Simulation summary

Q: What does r2SCAN give for Ta14AuS2 (R-3)?
A: The reflectance (450 nm) is 53 %, the reflectance (550 nm) is 55 %, the reflectance (633 nm) is 57 % and the reflectance (650 nm) is 57 %.

Q: What does r2SCAN give for Pd3Pt2Ga2 (C2/m)?
A: The reflectance (450 nm) is 55 %, the reflectance (550 nm) is 60 %, the reflectance (633 nm) is 61 % and the reflectance (650 nm) is 61 %.

Task: estimate the r2SCAN result for BaPdAsO$_{6}$ (No. 149).
Answer: reflectance (450 nm) 21 %, reflectance (550 nm) 17 %, reflectance (633 nm) 13 % and reflectance (650 nm) 12 %

Task: estimate the r2SCAN result for TiCoPd$_{2}$ (No. 123).
Answer: reflectance (450 nm) 62 %, reflectance (550 nm) 68 %, reflectance (633 nm) 65 % and reflectance (650 nm) 64 %

Task: estimate the r2SCAN result for r-TiAl$_{2}$.
Answer: reflectance (450 nm) 48 %, reflectance (550 nm) 54 %, reflectance (633 nm) 55 % and reflectance (650 nm) 55 %

Q: What does r2SCAN give for Ag$_{12}$AlSn$_{3}$ (No. 123)?
A: The reflectance (450 nm) is 59 %, the reflectance (550 nm) is 72 %, the reflectance (633 nm) is 85 % and the reflectance (650 nm) is 86 %.

Task: estimate the r2SCAN result for Mg$_{3}$Cu$_{2}$Ga$_{9}$ (No. 71).
Answer: reflectance (450 nm) 75 %, reflectance (550 nm) 71 %, reflectance (633 nm) 69 % and reflectance (650 nm) 69 %

Task: estimate the r2SCAN result for Sr$_{2}$PdCuGa$_{4}$ (No. 38).
Answer: reflectance (450 nm) 47 %, reflectance (550 nm) 46 %, reflectance (633 nm) 55 % and reflectance (650 nm) 57 %